Calculated properties

zinc-blende SiGe (F$\bar{4}$3m), Si vacancy paired with interstitial H, an ordered alloy, charge 0, spin 1/2, about Cs symmetry, nucleus: Ge with 3 Si at 2.39 to 2.40 Å, with the most spin; DD-PBE0 on HSE06 geometries (remark: the isotropic part lacks core polarization); isotropic ⁷³Ge hyperfine coupling a -132 MHz; axial ⁷³Ge hyperfine coupling b (A∥ = a + 2b) -18.5 MHz
germanium-I, monovacancy, at the measured lattice, charge -3, spin 1/2, about C1 symmetry, nucleus: Ge with 4 Ge at 2.46 to 2.51 Å, 5.68 Å from the atom with the most spin; r2SCAN on HSE06 geometries (remark: probably depends on the cell's size; sensitive to the k-mesh; the isotropic part lacks core polarization); isotropic ⁷³Ge hyperfine coupling a -6.38 MHz; axial ⁷³Ge hyperfine coupling b (A∥ = a + 2b) -1.17 MHz